With r2SCAN meta-GGA, we obtain for HfN in #194 a near-Fermi-level density of states (DOS, window half-width ≈ 0.4 eV) of 0.134 states/eV per atom.
With DFT (PBEsol), we obtain for Pd substituting for Ir (14-fold site) in Zr3Ir4 in R-3 (1 in 16) a near-Fermi-level density of states (DOS, window half-width ≈ 0.4 eV) of 0.583 states/eV per atom.
With optB88-vdW, we obtain for a neutral Hf vacancy (14-fold site) in Hf6IrSb2 in P31m (27-atom cell) a near-Fermi-level density of states (DOS, window half-width ≈ 0.4 eV) of 0.701 states/eV per atom.
With SOGGA11, we obtain for Nb11Ti in #10 a near-Fermi-level density of states (DOS, window half-width ≈ 0.4 eV) of 1.471 states/eV per atom.
Calculations on BiINdO4Sb in #139 with DFT (PBEsol) yield a near-Fermi-level density of states (DOS, window half-width ≈ 0.4 eV) of 0.603 states/eV per atom, a near-EF spin polarization of 98.22 %, a maximum site-projected spin moment of 2.805 Bohr magnetons and an alloy formation enthalpy from the P4/mmm parent compounds NdBi2O4I and NdSb2O4I of -14.66 meV per atom.
With SOGGA, we obtain for a neutral missing C atom (site 2 of 2) in C3Hf6N2O in #2 (36-site supercell) a near-Fermi-level density of states (DOS, window half-width ≈ 0.4 eV) of 0.282 states/eV per atom.
Calculations on a neutral interstitial H atom in Heusler Au2InZr (32-site supercell) with N12 yield a near-Fermi-level density of states (DOS, window half-width ≈ 0.4 eV) of 0.407 states/eV per atom.
With DFT (PBEsol), we obtain for Ni4SnU in #216 (remark: doubtful) a near-Fermi-level density of states (DOS, window half-width ≈ 0.4 eV) of 1.471 states/eV per atom.